DFT results

rutile tin dioxide (P4_2/mnm), (001) face, t_film = 8.0 Å | PBE0@PBE | electron affinity 5.30 eV [experimental value: SnO2 (P42/mnm): electron affinity = 4.8 eV]
anatase titanium dioxide (I4_1/amd), (110) face, t_film = 4.0 Å | r2SCAN+rVV10 | electron affinity 3.99 eV [experimental value: TiO2 (anatase, I41/amd): electron affinity = 3.9 eV]
orthorhombic zinc silicon nitride, (100) face, t_film = 10.5 Å | GGA-PBEsol | electron affinity 3.54 eV
GaS (gallium(II) sulfide), neutral antisite S on the Ga sublattice (S_{Ga}) in a sheet, 36 atoms per supercell | GGA-PBE (remark: doubtful) | electron affinity 5.95 eV
Hf3TiSe8 (C2/m), sheet, 1 layer | PBE+D3(BJ) | electron affinity 5.22 eV
AlGa2Se2S, isolated sheet | GGA-PBE | electron affinity 3.77 eV
Ga2NAs (R3m), (11-20) face, t_film = 3.6 Å | GGA-PBE | electron affinity 3.52 eV
Ta2O5 (Pmmn), (010) surface, 6.6 Å film | GGA-PBEsol | electron affinity 3.86 eV [experimental value: Ta2O5 (phase not stated): electron affinity = 3.3 eV]
SiP (silicon phosphide), isolated sheet | HSE06@PBE | electron affinity 3.54 eV
chalcopyrite AGSe, (110) face, t_film = 6.3 Å | GGA-PBEsol | electron affinity 4.38 eV
InGaN2 (Pmc21), (010) surface, 17.5 Å film | HSE06@PBE | electron affinity 4.44 eV
TlAlPAs (P3m1), (11-20) surface, 8.2 Å film | r2SCAN meta-GGA | electron affinity 4.14 eV
K2HCl (R-3m), (11-20) face, t_film = 6.4 Å | r2SCAN meta-GGA | electron affinity 0.60 eV
HgZnTe2 (P3m1), (11-20) face, t_film = 9.0 Å | HSEsol | electron affinity 3.97 eV
BaHCl (P4/nmm), (100) surface, 4.3 Å film | GGA-PBEsol | electron affinity 1.55 eV
layered hexagonal aluminum nitride, (10-10) face, t_film = 8.6 Å | r2SCAN meta-GGA | electron affinity 2.55 eV [experimental value: AlN (wurtzite, P63mc): electron affinity = 1.9 eV (298 K)]